r2SCAN+rVV10 predicts that RbYTe4 [P4/nbm] has a shortest Te–Te distance of 2.80 angstrom, an Y–Te nearest-neighbor distance of 3.20 angstrom and a Rb–Te nearest-neighbor distance of 3.74 angstrom.
r2SCAN+U predicts that Cu7Mn11O24 [C2/m] has an average volume per atom of 10.4 A^3/atom.
r²SCAN gives CaLa3Pd4 [Im-3m] (remark: metallic, and in good metals electrons carry most of the heat) a Pugh's ratio B/G of 3.52, a longitudinal elastic wave velocity (vl) of 3.59 km s⁻¹, a shear wave velocity of 1.63 km s⁻¹, an average sound speed v_avg of 1.84 km s⁻¹, a T_Debye of 190 K and a minimum phonon thermal conductivity of 0.46 W/(m·K).
HSE06 gives CeAg2TeO6 [R-3] a computed Eg^dir of 2.78 eV, a bandgap calculated with spin–orbit coupling (SOC) of 2.57 eV and a computed direct gap Eg,dir with spin-orbit coupling included of 2.67 eV.
HSE06 gives Ca2ZnRhO5 [Cmc2_1] a computed energy band gap of 1.26 eV.
r²SCAN gives SrPdAl4 [Pmma] a mean Sr Bader volume of 19.6 Å3, a mean Pd Bader volume of 34.9 Å3 and a mean Al Bader volume of 16.6 Å3.
r²SCAN gives Ni5Si [P-62m] a slope of ln(magnetic moment) vs. ln(volume) of 4.26 and a modulus of hydrostatic compression of 232 GPa.
r²SCAN predicts that Ba2UO2(PO4)2 [P-1] has a C11 of 100 GPa, a C12 of 33.3 GPa, a C13 of 50.4 GPa, a C22 of 54.8 GPa, a C23 of 41.1 GPa and a C33 of 85.6 GPa.
r²SCAN gives Ag4TeSe2 [P1] an effective mass of electrons of 0.24 m0.
r²SCAN predicts that Pr2AuP2O [C2/m] has a Bader partial charge averaged over Pr sites of 1.91 e, a Bader partial charge averaged over Au sites of -0.54 e, a Bader partial charge averaged over P sites of -0.95 e and a Bader partial charge averaged over O sites of -1.39 e.
r2SCAN+rVV10 predicts that C20H24N8O6S6 [P-1] has an effective mass of electrons of 6.70 m0.
r²SCAN predicts that Zr2CrCo3 [R-3m] has a Zr 4d projected DOS at the Fermi level (states/eV per Zr atom) of 0.63, a Cr 3d projected DOS at the Fermi level (states/eV per Cr atom) of 0.87 and a Co 3d projected DOS at the Fermi level (states/eV per Co atom) of 0.56.
r²SCAN predicts that V3Ru3Pt2 [Pmmm] has an absorptive part of the interband relative permittivity at 0.5 eV of 89, an absorptive part of the interband relative permittivity at 0.75 eV of 66, an absorptive part of the interband relative permittivity at 1 eV of 52, an absorptive part of the interband relative permittivity at 1.25 eV of 47, an absorptive part of the interband relative permittivity at 1.5 eV of 42 and an absorptive part of the interband relative permittivity at 2 eV of 43.
r²SCAN predicts that Sr2NiZn4Ga3 [P-4m2] has an absorptive part of the interband relative permittivity at 0.5 eV of 83, an absorptive part of the interband relative permittivity at 0.75 eV of 42, an absorptive part of the interband relative permittivity at 1 eV of 28, an absorptive part of the interband relative permittivity at 1.25 eV of 27, an absorptive part of the interband relative permittivity at 1.5 eV of 25 and an absorptive part of the interband relative permittivity at 2 eV of 16.
r2SCAN+U+rVV10 predicts that AgBiMnCl6 [P-31c] has a maximum spin moment within an atomic sphere of 4.49 Bohr magnetons.
r2SCAN+rVV10 gives HfZr3Bi4 [Pmmn] a Hf–Bi nearest-neighbor distance of 3.00 angstrom and a Zr–Bi nearest-neighbor distance of 3.00 angstrom.